Calculated properties

- AlInMgO4 (space group R3m, #160): PBEsol on HSE06 bands with spin–orbit coupling electron mobility averaged over all directions at 300 K 215.4 cm² V⁻¹ s⁻¹, μe in the basal plane at 300 K 242.7 cm² V⁻¹ s⁻¹, 300 K electron mobility along the crystallographic c-axis 160.9 cm² V⁻¹ s⁻¹, longitudinal electron mobility (parallel to stress, 300 K) 160.9 cm² V⁻¹ s⁻¹, mean transverse electron mobility (⊥ to the loading axis, 300 K) 242.7 cm² V⁻¹ s⁻¹
- YIn2AlN4 (space group Cmmm): PBEsol on HSE06 bands with spin–orbit coupling electron mobility averaged over all directions at 300 K 964.5 cm² V⁻¹ s⁻¹
- AlIn2N4Sc (space group R-3m, #166), (0001) biaxial strain, ε = +3.6%: PBEsol on HSE06 bands with spin–orbit coupling electron mobility averaged over all directions at 300 K 612.2 cm² V⁻¹ s⁻¹, average in-plane electron mobility at 300 K (strain plane) 602.7 cm² V⁻¹ s⁻¹, cross-plane electron mobility (normal to the strained plane, 300 K) 631.3 cm² V⁻¹ s⁻¹, directionally averaged hole mobility at 300 K 32.49 cm² V⁻¹ s⁻¹, hole mobility at 300 K averaged over directions in the strained plane 18.66 cm² V⁻¹ s⁻¹, component of the hole mobility tensor normal to the strained plane at 300 K 60.16 cm² V⁻¹ s⁻¹
- GeSi3 (space group P-4m2), +0.8% uniaxial strain along [100]: PBEsol on HSE06 bands with spin–orbit coupling (remark: doubtful) electron mobility averaged over all directions at 300 K 1237 cm² V⁻¹ s⁻¹, longitudinal electron mobility (parallel to stress, 300 K) 2009 cm² V⁻¹ s⁻¹, mean transverse electron mobility (⊥ to the loading axis, 300 K) 850.8 cm² V⁻¹ s⁻¹, directionally averaged hole mobility at 300 K 1319 cm² V⁻¹ s⁻¹, μh along the stress axis at 300 K 641.2 cm² V⁻¹ s⁻¹, average μh normal to the stress axis at 300 K 1658 cm² V⁻¹ s⁻¹
- AuRhO2 (space group P63/mmc): PBEsol on HSE06 bands with spin–orbit coupling electron mobility averaged over all directions at 300 K 121.0 cm² V⁻¹ s⁻¹, μe in the basal plane at 300 K 105.2 cm² V⁻¹ s⁻¹, 300 K electron mobility along the crystallographic c-axis 152.7 cm² V⁻¹ s⁻¹
- 1T-SSeSn, +2% [11-20] uniaxial strain: PBEsol on HSE06 bands with spin–orbit coupling electron mobility averaged over all directions at 300 K 98.19 cm² V⁻¹ s⁻¹, longitudinal electron mobility (parallel to stress, 300 K) 143.2 cm² V⁻¹ s⁻¹, mean transverse electron mobility (⊥ to the loading axis, 300 K) 75.72 cm² V⁻¹ s⁻¹, directionally averaged hole mobility at 300 K 14.88 cm² V⁻¹ s⁻¹, μh along the stress axis at 300 K 12.12 cm² V⁻¹ s⁻¹, average μh normal to the stress axis at 300 K 16.26 cm² V⁻¹ s⁻¹
- ZrGeO4 (zirconium orthogermanate) (space group I-4m2, #119): PBEsol on HSE06 bands with spin–orbit coupling electron mobility averaged over all directions at 300 K 87.85 cm² V⁻¹ s⁻¹, μe in the basal plane at 300 K 105.7 cm² V⁻¹ s⁻¹, 300 K electron mobility along the crystallographic c-axis 52.07 cm² V⁻¹ s⁻¹
- AlAs2Ga2P (space group P3m1, #156), at p = 4 GPa: PBEsol on HSE06 bands with spin–orbit coupling electron mobility averaged over all directions at 300 K 324.8 cm² V⁻¹ s⁻¹, μe in the basal plane at 300 K 336.7 cm² V⁻¹ s⁻¹, 300 K electron mobility along the crystallographic c-axis 300.9 cm² V⁻¹ s⁻¹, directionally averaged hole mobility at 300 K 574.6 cm² V⁻¹ s⁻¹, 300 K ab-plane hole mobility μh 783.9 cm² V⁻¹ s⁻¹, mobility of holes in the c direction at 300 K 156.0 cm² V⁻¹ s⁻¹
- ordered Sc0.5Al0.5N (space group I41/amd, #141): PBEsol on HSE06 bands with spin–orbit coupling electron mobility averaged over all directions at 300 K 154.3 cm² V⁻¹ s⁻¹, μe in the basal plane at 300 K 132.3 cm² V⁻¹ s⁻¹, 300 K electron mobility along the crystallographic c-axis 198.4 cm² V⁻¹ s⁻¹, average in-plane electron mobility at 300 K (strain plane) 132.3 cm² V⁻¹ s⁻¹, cross-plane electron mobility (normal to the strained plane, 300 K) 198.4 cm² V⁻¹ s⁻¹, directionally averaged hole mobility at 300 K 91.35 cm² V⁻¹ s⁻¹
- ordered Mg0.25Zn0.75O (space group Cmmm, #65), -1.2% [100] uniaxial strain: PBEsol on HSE06 bands with spin–orbit coupling electron mobility averaged over all directions at 300 K 299.3 cm² V⁻¹ s⁻¹, longitudinal electron mobility (parallel to stress, 300 K) 303.8 cm² V⁻¹ s⁻¹, mean transverse electron mobility (⊥ to the loading axis, 300 K) 297.1 cm² V⁻¹ s⁻¹
- GaAl3N4 (space group Cm), -1.5% biaxial strain in the (001) plane: PBEsol on HSE06 bands with spin–orbit coupling electron mobility averaged over all directions at 300 K 810.4 cm² V⁻¹ s⁻¹, average in-plane electron mobility at 300 K (strain plane) 766.9 cm² V⁻¹ s⁻¹, cross-plane electron mobility (normal to the strained plane, 300 K) 897.6 cm² V⁻¹ s⁻¹, directionally averaged hole mobility at 300 K 51.94 cm² V⁻¹ s⁻¹, hole mobility at 300 K averaged over directions in the strained plane 59.07 cm² V⁻¹ s⁻¹, component of the hole mobility tensor normal to the strained plane at 300 K 37.68 cm² V⁻¹ s⁻¹ [observed: Al0.75Ga0.25N (alloy, P63mc): electron mobility 23.3 cm²/(V s) (film, 8.1e+18 carriers per cm³, n-type, Si-doped)]
- AlNOZn (space group Pmc21, #26): PBEsol on HSE06 bands with spin–orbit coupling electron mobility averaged over all directions at 300 K 257.8 cm² V⁻¹ s⁻¹
- GaNbPt (space group F-43m, #216): PBEsol on HSE06 bands with spin–orbit coupling electron mobility averaged over all directions at 300 K 1406 cm² V⁻¹ s⁻¹, longitudinal electron mobility (parallel to stress, 300 K) 1406 cm² V⁻¹ s⁻¹, mean transverse electron mobility (⊥ to the loading axis, 300 K) 1406 cm² V⁻¹ s⁻¹, directionally averaged hole mobility at 300 K 958.5 cm² V⁻¹ s⁻¹, μh along the stress axis at 300 K 958.5 cm² V⁻¹ s⁻¹, average μh normal to the stress axis at 300 K 958.5 cm² V⁻¹ s⁻¹
- AsBaHZn (space group P3m1, #156): PBEsol on HSE06 bands with spin–orbit coupling electron mobility averaged over all directions at 300 K 329.4 cm² V⁻¹ s⁻¹, μe in the basal plane at 300 K 458.8 cm² V⁻¹ s⁻¹, 300 K electron mobility along the crystallographic c-axis 70.53 cm² V⁻¹ s⁻¹, directionally averaged hole mobility at 300 K 96.29 cm² V⁻¹ s⁻¹, 300 K ab-plane hole mobility μh 127.8 cm² V⁻¹ s⁻¹, mobility of holes in the c direction at 300 K 33.32 cm² V⁻¹ s⁻¹
- ordered Ge0.125Si0.875 (space group P3m1, #156), (10-10) biaxial strain, ε = -1%: PBEsol on HSE06 bands with spin–orbit coupling electron mobility averaged over all directions at 300 K 715.4 cm² V⁻¹ s⁻¹, average in-plane electron mobility at 300 K (strain plane) 391.2 cm² V⁻¹ s⁻¹, cross-plane electron mobility (normal to the strained plane, 300 K) 1364 cm² V⁻¹ s⁻¹, hole mobility at 300 K averaged over directions in the strained plane 3533 cm² V⁻¹ s⁻¹
- ordered In0.5Ga0.5N (space group P-4m2, #115), (100) biaxial strain, ε = +1%: PBEsol on HSE06 bands with spin–orbit coupling electron mobility averaged over all directions at 300 K 3284 cm² V⁻¹ s⁻¹, average in-plane electron mobility at 300 K (strain plane) 3239 cm² V⁻¹ s⁻¹, cross-plane electron mobility (normal to the strained plane, 300 K) 3375 cm² V⁻¹ s⁻¹, directionally averaged hole mobility at 300 K 170.8 cm² V⁻¹ s⁻¹, hole mobility at 300 K averaged over directions in the strained plane 67.49 cm² V⁻¹ s⁻¹, component of the hole mobility tensor normal to the strained plane at 300 K 377.4 cm² V⁻¹ s⁻¹